LaAuGa5 (P4/mmm), neutral La-on-Ga antisite defect (12-fold site), 28-atom cell, from the pure elements by WC (remark: doubtful: it includes the strain energy of another functional's geometry) => defect formation energy -1.5 eV
Pd6CuGa (P4/mmm), neutral interstitial C atom, 32-atom cell by r2SCAN meta-GGA => density of states within about 0.4 eV of the Fermi level 0.762 states/eV per atom
RbCdGeAs2 (P-1), (110) surface plane, 12.5 Å film by r2SCAN meta-GGA => electron affinity 2.6 eV
Cd2HgTe3 (Cmc21), (010) surface, 11.9 Å film by r2SCAN+rVV10 => surface energy 0.3 J/m2
SrInClBr2 (P21/m), (010) surface, 7.1 Å film by r2SCAN+SOC => surface energy 0.2 J/m2
TiTaIr2 (P4/mmm), (110) surface, 8.2 Å film by r2SCAN+SOC => work function 4.6 eV
NbGe (P2_13), (001) surface plane, 15.3 Å film by HSE06 hybrid DFT (remark: doubtful: it includes the strain energy of another functional's geometry) => surface energy 1.9 J/m2
Zr4IrRh2Co (Pm) by HSE06 hybrid DFT (remark: doubtful: it includes the strain energy of another functional's geometry) => energy of mixing from Zr4Rh3Co and Zr4Ir3Co in the Pm structure -6.654 meV/atom
In7Sn2 (P-31m), Sb dopant on a Sn site, 1 in 6 by r2SCAN+SOC (remark: doubtful: it includes the strain energy of another functional's geometry) => substitution energy 0.1 eV
BaAlSnH (P3m1) by mTASK => mean electron mass 0.30 m_e
Mg2CdZnTe4 (Amm2), In dopant on a Cd site, 1 in 4 by r2SCAN+D4 => substitution energy 1.1 eV
La2Ni2O5 (C2/c), S dopant on an O site (4-fold site), 1 in 20 by HSE06 hybrid DFT => calculated widest gap near the Fermi level 2.533 eV, calculated gap between filled and empty levels 2.533 eV, net spin moment of the cell 8 μB, largest spin moment on one atom 1.701 μB
silicon(IV) oxide (SiO2) (C2/c), Nb dopant on a Si site (site 1 of 2), 1 in 18 by DFT (PBEsol) => net spin moment of the cell 1 μB, largest spin moment on one atom 0.442 μB
Co2Al3 (R-3m), (10-11) surface plane, 7.1 Å film by HSE12 => net moment 0.7 μB/atom
In2AlSb3 (Cm) by HSE12s+SOC => density of states within about 0.2 eV of the Fermi level 0.363 states/eV per atom
Ag2ZnSiTe4 (I-42m), Ga dopant on a Si site, 1 in 5 by DFT (PBEsol) (remark: doubtful) => substitution energy -0.7 eV
Y2RhZn6 (P-3m1), (11-20) surface plane, 5.6 Å film by HSE06 hybrid DFT => work function 4.0 eV
CaSn2Bi2 (Cmcm) by DFT (PBEsol) => energy of formation -0.3 eV/atom
ZrCuSn (P63mc), neutral Cu vacancy, 36-atom cell, from the pure elements by DFT-LDA (remark: doubtful: it includes the strain energy of another functional's geometry) => defect formation energy 0.6 eV
BiSb5Se3Te6 (P3m1) by MS-B86bl => calculated gap between filled and empty levels 0.174 eV
Sb6S3Se2Te4 (Cm) by r2SCAN+D3(BJ) => volume 29 Å³/atom
CdSnZnO3 (P21/m), (010) surface, 6.6 Å film by r2SCAN+D3(BJ) => ionization energy 5.0 eV
YPd4Ga8 (C2/m) by r2SCAN meta-GGA => lattice constant a 10.34 Å, lattice constant b 8.739 Å, lattice constant c 5.528 Å
SrPdSn3 (I4mm), Zr dopant on a Sr site, 1 in 5 by r2SCAN+SOC (remark: doubtful: it includes the strain energy of another functional's geometry) => substitution energy 2.9 eV
Li5HF4 (R-3m), Pd dopant on a Li site (site 2 of 3), 1 in 20 by DFT (PBEsol) => substitution energy 2.7 eV
C14 Be2W (P63/mmc), Ta substituting for W, 1 in 12 by DFT (PBEsol) => substitution energy 0.3 eV
KLi2AsBr6 (R-3) by DFT (PBEsol) => hole mass (harmonic mean over directions) 2.225 m_e, shear modulus (Hill average) 7.61 GPa, Young's modulus (Hill average) 19.24 GPa, elastic constant C11 33.61 GPa, elastic constant C12 10.04 GPa
VPd2NiGe2 (P-4m2) by r2SCAN+rVV10 => density of states within about 0.4 eV of the Fermi level 0.638 states/eV per atom, spin polarisation near the Fermi level -26.43 %, largest spin moment on one atom 1.886 μB
MoO2 (Fm-3m), (311) surface, 8.9 Å film by r2SCAN meta-GGA => surface energy 2.1 J/m2
AlB6N4P3 (R3m) by r2SCAN meta-GGA => lattice constant a 2.946 Å, lattice constant c 50.79 Å
β-bismuth orthoniobate, Au dopant on a Nb site (site 1 of 2), 1 in 4 by HSE06 hybrid DFT => calculated gap between filled and empty levels 1.988 eV
Nb2O5 (C2/m) by AM05 (remark: doubtful: a label or description may not fit the structure that was computed) => calculated widest gap near the Fermi level 2.625 eV, calculated gap between filled and empty levels 2.625 eV; vs expt.: Nb2O5 (phase not stated): band gap = 3.4 eV (n-type)